compound & symmetry & theory & result \\
\hline
TaNb$_2$Zn intermetallic & P4/mmm & DFT-r2SCAN & imaginary part of the interband dielectric function at 0.5 eV 54; imaginary part of the interband dielectric function at 0.75 eV 51; imaginary part of the interband dielectric function at 1 eV 46; imaginary part of the interband dielectric function at 1.25 eV 46; imaginary part of the interband dielectric function at 1.5 eV 39; imaginary part of the interband dielectric function at 2 eV 24 \\
MnTiTeO6 & P-31c & r²SCAN+U & average volume per atom 12 Å^3/atom \\
C$_{14}$H$_{18}$Fe & P$\bar{1}$ & r²SCAN+rVV10 & heat of formation -0.1 eV atom⁻¹ \\
Nb2Cu3Zn & P63/mmc & DFT-r2SCAN & electric field gradient V$_{zz}$ at Nb 1.33 ×10²¹ V/m²; quadrupole asymmetry parameter for niobium 0.00; magnitude of the Nb quadrupole coupling constant 10.3 MHz; highest zero-field quadrupole resonance frequency of the Nb nuclei 1.72 MHz; electric field gradient V$_{zz}$ at Cu 1.44 ×10²¹ V/m²; quadrupole asymmetry parameter for copper 0.81 \\